Calculated properties

formula; case; functional; remark; log10 of the site-normalised net rate (s⁻¹) at 150 °C, parallel reactions not considered; log10 of the site-normalised net rate (s⁻¹) at 250 °C, parallel reactions not considered; log10 of the site-normalised net rate (s⁻¹) at 350 °C, parallel reactions not considered; log10 of the site-normalised net rate (s⁻¹) at 450 °C, parallel reactions not considered
hydroxylated ZrO2(-111) in the monoclinic phase, with 4.5 bridging OH/nm²; reaction MoO2Cl2 → MoO2Cl* + Cl*, 10 Pa gas pressure, 1.33 nm² cell; transition-state theory on r²SCAN+rVV10; "this method missed its lab check on sticking probabilities; includes a rearrangement of the surface; other bonds change too; the product can fall back, so it assumes a further step that takes 1 s; with estimated vibrations"; -1.7; -1.4; -1.2; -1.1